First-principles data

With r2SCAN's bands fitted to HSE06's (with spin-orbit coupling), we obtain for Ag<sub>2</sub>MgGeTe<sub>4</sub> (I-42m, no. 121) (temperature: 300, bands: hse06, carriers: holes, doping: 19) an energy gap E<sub>g</sub> of the band structure used, at the HSE06+SOC level of 0.60 eV.
Calculations on CdZnAs4 (F222) (temperature: 600, bands: hse06, carriers: electrons, doping: 19) with r2SCAN's bands fitted to HSE06's (with spin-orbit coupling) yield an energy gap E<sub>g</sub> of the band structure used, at the HSE06+SOC level of 1.12 eV.
With r2SCAN's bands fitted to HSE06's (with spin-orbit coupling), we obtain for Ba<sub>2</sub>ZnSe<sub>3</sub> (Pnma, no. 62) (temperature: 300, bands: hse06, carriers: holes, doping: 19) an energy gap E<sub>g</sub> of the band structure used, at the HSE06+SOC level of 2.48 eV.
Calculations on Cd<sub>4</sub>BeSe<sub>5</sub> (I-4, no. 82) with r2SCAN's bands fitted to HSE06's (with spin-orbit coupling) yield an energy gap E<sub>g</sub> of the band structure used, at the HSE06+SOC level of 1.84 eV.
Calculations on AgCd<sub>2</sub>InS<sub>4</sub> (Cm, no. 8) with r2SCAN's bands fitted to HSE06's (with spin-orbit coupling) yield an energy gap E<sub>g</sub> of the band structure used, at the HSE06+SOC level of 1.26 eV.
Calculations on CuPdSe<sub>2</sub>Cl (Pnma, no. 62) (temperature: 600, bands: hse06, carriers: electrons, doping: 19) with r2SCAN's bands fitted to HSE06's (with spin-orbit coupling) yield an energy gap E<sub>g</sub> of the band structure used, at the HSE06+SOC level of 1.32 eV.
With r2SCAN's bands fitted to HSE06's (with spin-orbit coupling), we obtain for Si2Te3 (C2/m) (temperature: 900, bands: hse06, carriers: electrons, doping: 19) an energy gap E<sub>g</sub> of the band structure used, at the HSE06+SOC level of 2.28 eV.
Calculations on Sn<sub>2</sub>GeTe<sub>3</sub> (P3<sub>1</sub>, no. 144) with r2SCAN's bands fitted to HSE06's (with spin-orbit coupling) yield an energy gap E<sub>g</sub> of the band structure used, at the HSE06+SOC level of 0.58 eV.
With r2SCAN's bands fitted to HSE06's (with spin-orbit coupling), we obtain for 2H-LiTaSe<sub>2</sub> (temperature: 300, bands: hse06, carriers: holes, doping: 19) an energy gap E<sub>g</sub> of the band structure used, at the HSE06+SOC level of 0.99 eV.
With r2SCAN's bands fitted to HSE06's (with spin-orbit coupling), we obtain for CsNa<sub>2</sub>Sn<sub>3</sub>Sb<sub>3</sub> (P3m1, no. 156) (temperature: 600, bands: hse06, carriers: electrons, doping: 19) an energy gap E<sub>g</sub> of the band structure used, at the HSE06+SOC level of 0.23 eV.
With r2SCAN's bands fitted to HSE06's (with spin-orbit coupling), we obtain for LiNbO3-type ZnGeO3 (R3c) (temperature: 300, bands: hse06, carriers: electrons, doping: 19) an energy gap E<sub>g</sub> of the band structure used, at the HSE06+SOC level of 3.71 eV.
Calculations on Cs<sub>4</sub>CdGa<sub>12</sub>Sb<sub>6</sub>P<sub>4</sub> (Cm, no. 8) with r2SCAN's bands fitted to HSE06's (with spin-orbit coupling) yield an energy gap E<sub>g</sub> of the band structure used, at the HSE06+SOC level of 0.85 eV.
Calculations on Cs2CuSbCl6 (Fm-3m) (temperature: 300, bands: hse06, carriers: electrons, doping: 19) with r2SCAN's bands fitted to HSE06's (with spin-orbit coupling) yield an energy gap E<sub>g</sub> of the band structure used, at the HSE06+SOC level of 1.67 eV.
Calculations on Tl<sub>3</sub>AsS<sub>3</sub> (R3m, no. 160) (temperature: 600, bands: hse06, carriers: electrons, doping: 19) with r2SCAN's bands fitted to HSE06's (with spin-orbit coupling) yield an energy gap E<sub>g</sub> of the band structure used, at the HSE06+SOC level of 1.44 eV.
With r2SCAN's bands fitted to HSE06's (with spin-orbit coupling), we obtain for rock-salt BaSe (Fm-3m) (temperature: 300, bands: hse06, carriers: holes, doping: 19) an energy gap E<sub>g</sub> of the band structure used, at the HSE06+SOC level of 2.66 eV.
With r2SCAN's bands fitted to HSE06's (with spin-orbit coupling), we obtain for NaYSnTe<sub>3</sub> (Imm2, no. 44) (temperature: 600, bands: hse06, carriers: holes, doping: 19) an energy gap E<sub>g</sub> of the band structure used, at the HSE06+SOC level of 1.48 eV.
Calculations on NaInSb<sub>2</sub> (P-42<sub>1</sub>m, no. 113) (temperature: 600, bands: hse06, carriers: holes, doping: 19) with r2SCAN's bands fitted to HSE06's (with spin-orbit coupling) yield an energy gap E<sub>g</sub> of the band structure used, at the HSE06+SOC level of 0.53 eV.
Calculations on Hg<sub>2</sub>Ni<sub>3</sub>O<sub>8</sub> (C2/m, no. 12) (temperature: 600, bands: hse06, carriers: holes, doping: 19) with r2SCAN's bands fitted to HSE06's (with spin-orbit coupling) yield an energy gap E<sub>g</sub> of the band structure used, at the HSE06+SOC level of 1.71 eV.
Calculations on CdZnTe<sub>2</sub> (R3m, no. 160) (temperature: 600, bands: hse06, carriers: holes, doping: 19) with r2SCAN's bands fitted to HSE06's (with spin-orbit coupling) yield an energy gap E<sub>g</sub> of the band structure used, at the HSE06+SOC level of 1.30 eV.
With r2SCAN's bands fitted to HSE06's (with spin-orbit coupling), we obtain for Cu2CdSiTe4 (I-4) (temperature: 600, bands: hse06, carriers: electrons, doping: 19) an energy gap E<sub>g</sub> of the band structure used, at the HSE06+SOC level of 1.00 eV.
With r2SCAN's bands fitted to HSE06's (with spin-orbit coupling), we obtain for 6H-gallium(III) phosphide (P6<sub>3</sub>mc, no. 186) (temperature: 300, bands: hse06, carriers: holes, doping: 19) an energy gap E<sub>g</sub> of the band structure used, at the HSE06+SOC level of 2.20 eV.
Calculations on Cs<sub>4</sub>NbInP<sub>4</sub> (P2<sub>1</sub>2<sub>1</sub>2, no. 18) (temperature: 900, bands: hse06, carriers: holes, doping: 19) with r2SCAN's bands fitted to HSE06's (with spin-orbit coupling) yield an energy gap E<sub>g</sub> of the band structure used, at the HSE06+SOC level of 1.69 eV.
With r2SCAN's bands fitted to HSE06's (with spin-orbit coupling), we obtain for perovskite-type cadmium metagermanate (temperature: 300, bands: hse06, carriers: electrons, doping: 19) an energy gap E<sub>g</sub> of the band structure used, at the HSE06+SOC level of 2.94 eV.
Calculations on Y2GeI2 (R-3m) (temperature: 900, bands: hse06, carriers: electrons, doping: 19) with r2SCAN's bands fitted to HSE06's (with spin-orbit coupling) yield an energy gap E<sub>g</sub> of the band structure used, at the HSE06+SOC level of 0.47 eV.